When MgCeSn (space group I4/mmm, No. 139) is calculated with LDA, the magnetic moment is 0.27 μB/atom.
When D019 WCo3 (space group P63/mmc, No. 194) (-2% biaxial strain in the (0001) plane) is calculated with HSE06, the magnetic moment is 0.64 μB/atom.
When Co2Ir (space group P-6m2, No. 187) (on the lattice of Ru2Ir) is calculated with optB88-vdW, the magnetic moment is 1.35 μB/atom.
When LaTi2Ga2 (space group I4/mmm, No. 139) (on the lattice of LaSc2Ga2) is calculated with MS-PBEl, the magnetic moment is 0.50 μB/atom.
We ran PBEsol on Ca2MnO3 (space group Immm, No. 71) and found that its magnetic moment is 0.51 μB/atom.
When FePt2Ni (space group P4/mmm, No. 123) (-0.5% biaxial strain in the (001) plane) is calculated with HSE03, the magnetic moment is 1.41 μB/atom.
We ran HSE06 on CsCuAlF6 (space group C2) (on the lattice of CsAgAlF6) and found that its magnetic moment is 0.11 μB/atom.
We ran r²SCAN+rVV10 on Co4GaSn3 (space group Pmmm, No. 47) and found that its magnetic moment is 0.42 μB/atom.